Computed values

HSE gives HfSe2Te6V2Zr (No. 6) a largest spin moment on one atom of 1.899 μB.
GGA-PBEsol gives Rb2LiNiF6 (Fm-3m) (spins alternating (001) planes) (remark: doubtful: the cells may differ in a second way, such as a distortion that only some of them made, so their differences needn't come from the stated change) a largest spin moment on one atom of 0.764 μB and an energy relative to the ferromagnetic start of -10.33 meV per Ni atom.